ZnGeO3 ilmenite by r2SCAN+rVV10 => ΔEf -1.8 eV per atom
Ag2SiS3 (space group Cmc2_1, #36) by r2SCAN+rVV10 => modulus of rigidity (G) 14 GPa, elastic modulus 38 GPa
Ti3BN (space group P2_1/m, #11), (21-1) face by r2SCAN => electron work function 3.9 eV
bixbyite In2O3 (space group Ia-3, #206), neutral vacancy on the In sublattice, In-rich by r2SCAN => defect formation enthalpy ΔHf 8.5 eV
Co2HfGe (space group Fm-3m), compare: mixture by PBEsol => GGA-PBEsol bandgap Eg 0.00 eV
CdSnN2 (space group Pna2_1, #33) by r2SCAN => incompressibility 132 GPa
Ba3Pt2Te (space group P63/mmc) by r2SCAN+rVV10 => incompressibility 38 GPa
CoIrP (space group F-43m), (210) surface, slab: large by r2SCAN => H2O adsorption energy (r2SCAN) -0.76 eV, NH3 adsorption energy (r2SCAN) -1.35 eV, E_ads(H2O) − E_ads(NH3) (r2SCAN) 0.60 eV
MgBe2Te3 (space group Cmc2_1, #36) by derived from a search for surface states (r2SCAN+rVV10) (remark: may differ on a face or cut of like energy) => surface-to-bulk band gap ratio (semilocal DFT) 94 %
ordered Ga0.5Al0.5Sb (space group P-4m2, #115), (001) face by r2SCAN+rVV10 => surface energy per unit area 0.8 J/m^2
RbBa2Sr2Ca2H5S4 (space group I4/mmm, #139) by HSE06 => theoretical bandgap energy 3.4 eV
Ca16La7Sb8AsO48 (space group P1) by r2SCANh, of the electrons alone, at long wavelengths => optical refractive index 1.910, birefringence magnitude 0.032
K4RuSb3F24 (space group Pmmm, #47) by r2SCAN => density ρ 3.41 g cm⁻³, E_hull (compound itself excluded from the hull) 4 meV/atom, cohesion energy 3.84 eV per atom
Mg3Ni20Si6 (space group Fm-3m, #225) by r2SCAN => ΔEf -0.3 eV per atom
LiBa4Lu3H6O6 (space group Im-3m, #229) by a fit to the RPA's screening (on r2SCAN's bands) => screening parameter μ 1.31 Å⁻¹
RuIr2Ge7 (space group I4/mmm, #139), (111) face by r2SCAN => electron work function 4.5 eV